Q: What does r2SCAN give for a Ga atom (bonded to 4 O; 2.75 Å from the defect) at an O vacancy (charge +2; the missing O was bonded to 3 Ga; nearest metals Ga at 1.9 Å, Ga at 2.4 Å, Ga at 2.7 Å, Ga at 3.0 Å and Ga at 3.2 Å) in amorphous Ga2O3 (remark: not checked against measurements; a learned potential made the glass; without the cell's charged background, about 0.2 eV higher per unit of positive charge; with the core hole its sign may differ)?
A: The initial-state contribution to the Ga 1s binding energy shift from the average over Ga atoms in the defect-free film is 0.45 eV and the Ga 1s binding energy shift without final-state effects, relative to the same atom in the absence of the defect is 0.19 eV.